According to DFT (r2SCAN), Mg1 O3 Zn2 (Cmc21, #36) has a r2SCAN high-frequency relative permittivity of 3.62.